Calculated properties

When V_O + Cl near the interface of a-Al₂O₃ on bixbyite In₂O₃(001) (1.9 Å into the amorphous Al2O3 from interface 1) is calculated with r²SCAN (remark: one site in one model; shallow levels aren't counted), the most stable charge state from the valence-band maximum to the conduction-band minimum of bixbyite In₂O₃ is 1 e.